Calculated properties

Calculations on a free-standing (100) film of 6 cation layers cut from cubic (fluorite, Fm-3m) CeO2 (with 3 HF taken up on each face per 29 Å² cell) with r2SCAN+rVV10 (remark: not checked against measurements) yield a mean bond length of F bound to 2 cations (at the surface) of 2.31 Å, a mean Bader charge of F bound to 2 cations (at the surface) of -0.72 e, a mean bond length of OH bound to 2 cations (at the surface) of 2.26 Å, a mean Bader charge of OH bound to 2 cations (at the surface) of -0.54 e and a mean Bader charge of H2O bound to no cations (at the surface) of 0.05 e.